Computed values

* rock-salt AgCl (Fm-3m): rSCAN directionally averaged hole effective mass (harmonic mean) 0.665 m_0
* HfZr4O10 (I4/mmm), -1.5% biaxial strain in the (001) plane: SCAN directionally averaged hole effective mass (harmonic mean) 0.724 m_0
* HfZrPb2O6 (P4/mmm): DFT-PBE (remark: doubtful) directionally averaged hole effective mass (harmonic mean) 1.739 m_0
* In2GeSiO7 (Cm): DFT-PBEsol (remark: doubtful) directionally averaged hole effective mass (harmonic mean) 2.244 m_0
* Mg6ZnS7 (R-3m), -2% uniaxial strain along [0001]: r2SCAN+D3(BJ) directionally averaged hole effective mass (harmonic mean) 0.553 m_0
* defect chalcopyrite zinc aluminum selenide, -3% [001] uniaxial strain: DFT (LDA) directionally averaged hole effective mass (harmonic mean) 0.461 m_0, elastic strain energy 2.875 meV atom⁻¹, σ (uniaxial, tension positive) -1.279 GPa
* rhombohedral AlBiO3, -1.2% [0001] uniaxial strain: GLLB-SC (remark: doubtful: the k-points may have missed a band edge, or a crossing of bands) directionally averaged hole effective mass (harmonic mean) 1.749 m_0
* AlGa4In2P7 (Imm2): DFT-PBEsol directionally averaged hole effective mass (harmonic mean) 0.239 m_0
* SnPN3 (Amm2): PBE+D3(BJ) directionally averaged hole effective mass (harmonic mean) 0.887 m_0
* YTaO4 (P-4m2): rev-vdW-DF2 directionally averaged hole effective mass (harmonic mean) 1.359 m_0
* MnI2, sheet: DFT-PBE directionally averaged hole effective mass (harmonic mean) 0.549 m_0, largest on-site spin moment 4.471 Bohr magnetons
* Ga5ScN6 (P3m1): DFT (LDA) directionally averaged hole effective mass (harmonic mean) 0.596 m_0
* ZrO2 (Pca21), +0.5% biaxial strain in the (001) plane: DFT-PBEsol directionally averaged hole effective mass (harmonic mean) 1.881 m_0, elastic strain energy 0.744 meV atom⁻¹, average of the two in-plane principal stresses (tension taken as positive) 2.150 GPa
* SnGe3TeSe3 (Pm), +1.6% biaxial strain in the (001) plane: DFT (LDA) directionally averaged hole effective mass (harmonic mean) 0.341 m_0, elastic strain energy 3.377 meV atom⁻¹, average of the two in-plane principal stresses (tension taken as positive) 1.351 GPa
* Sc2PbSnO6 (R3), +6.75% shear strain between [1-100] and [11-20]: DFT-PBEsol (remark: doubtful) directionally averaged hole effective mass (harmonic mean) 1.978 m_0
* La2BeSb2Te (P-6m2), pressurized to 6 GPa: DFT-r2SCAN directionally averaged hole effective mass (harmonic mean) 0.414 m_0